Computed values

GGA-PBEsol gives cubic ZrFe4Hf (No. 216) (-2% uniaxial strain along [001]) a ρ_calc of 10.06 g/cm³, a nearest-neighbor distance averaged over all atoms of 2.550 Å, a minimum distance from Hf to its nearest neighbors of 2.814 Å, a maximum distance from Hf to its first-shell neighbors of 2.980 Å and an average Poisson strain of 0.731 %. GGA-PBEsol gives tetragonal Rh2MoMn (No. 123) (remark: not the ground state) a ρ_calc of 10.84 g/cm³, a nearest-neighbor distance averaged over all atoms of 2.649 Å, a lattice parameter a of 2.731 Å, a c-axis length of 21.98 Å and an average of the 12 shortest interatomic distances from the Mo site of 2.723 Å. r²SCAN predicts that tetragonal MoMnBa2O6 (No. 123) has a ρ_calc of 6.499 g/cm³, a nearest-neighbor distance averaged over all atoms of 2.119 Å, a lattice parameter a of 3.982 Å, a c-axis length of 8.404 Å and an average of the 6 shortest interatomic distances from the Mo site of 1.957 Å. GGA-PBEsol predicts that monoclinic Sn2S2SeTe (No. 11) has a ρ_calc of 5.423 g/cm³, a nearest-neighbor distance averaged over all atoms of 2.660 Å, a lattice parameter a of 6.248 Å, a lattice constant b of 3.780 Å, a c-axis length of 13.18 Å and a β (conventional cell) of 91.44 °. r²SCAN gives cubic WPbCu6Se8 (No. 216) a ρ_calc of 6.338 g/cm³, a nearest-neighbor distance averaged over all atoms of 2.427 Å, a lattice parameter a of 11.37 Å and an average of the 4 shortest interatomic distances from the Pb site of 2.671 Å. r²SCAN predicts that Ca4As2ClI (R3m) (R3m order with 20% unlike pairs) has a ρ_calc of 3.314 g/cm³ and a nearest-neighbor distance averaged over all atoms of 2.955 Å. r²SCAN gives trigonal Ga3PAsSb (No. 156) (P3m1 order with 25% unlike pairs) a ρ_calc of 5.064 g/cm³, a nearest-neighbor distance averaged over all atoms of 2.440 Å, a lattice parameter a of 4.070 Å and a c-axis length of 39.94 Å. GGA-PBEsol predicts that GdAlH6 (R-3m) has a ρ_calc of 4.729 g/cm³, a nearest-neighbor distance averaged over all atoms of 1.794 Å, a lattice parameter a of 6.213 Å, a c-axis length of 5.996 Å and an average of the 12 shortest interatomic distances from the Gd site of 2.285 Å. r²SCAN gives tetragonal Mo2Co4TiTa (No. 115) a ρ_calc of 10.50 g/cm³, a nearest-neighbor distance averaged over all atoms of 2.549 Å, a lattice parameter a of 4.184 Å, a c-axis length of 5.928 Å and an average of the 8 shortest interatomic distances from the Ti site of 2.545 Å. r²SCAN gives Cr2Rh2CoNi (Pm) a ρ_calc of 10.08 g/cm³, a nearest-neighbor distance averaged over all atoms of 2.481 Å, a lattice parameter a of 4.410 Å, a lattice constant b of 4.072 Å, a c-axis length of 4.484 Å and a β (conventional cell) of 119.1 °. r²SCAN gives monoclinic Fe8PtCo2 (No. 12) a ρ_calc of 9.512 g/cm³, a nearest-neighbor distance averaged over all atoms of 2.458 Å, a lattice parameter a of 11.94 Å, a lattice constant b of 4.079 Å, a c-axis length of 6.314 Å and a β (conventional cell) of 120.4 °. r²SCAN predicts that cubic Cs2PoI6 (No. 225) (+4.5% biaxial strain in the (110) plane) has a ρ_calc of 4.437 g/cm³, a nearest-neighbor distance averaged over all atoms of 3.274 Å, a minimum distance from I to its nearest neighbors of 3.017 Å, a maximum distance from I to its first-shell neighbors of 3.029 Å and a strain perpendicular to the (110) plane of -1.969 %.